{"formula": "bare TiN(100) versus amorphous Al2O3 with 7.2 OH per nm²", "case": "initial uptake of bis(tert-butylimido)bis(dimethylamido)molybdenum after the inhibitor aniline (100 Pa; a full layer wherever it stays), precursor at 10 Pa", "xc": "transition-state theory on optB88-vdW//r²SCAN+rVV10 (no better than guessing on published processes)", "remark": "r2SCAN+rVV10 missed its lab check on sticking probabilities; first steps on ideal surfaces, not a film's selectivity; one patch of a glass that a learned potential made; the slab has a lower form; this approach missed its lab check on selectivity; uptake on TiN(100) may be too low", "base-10 logarithm of the TiN(100)-to-Al2O3 uptake rate ratio at 150 °C": -66.1}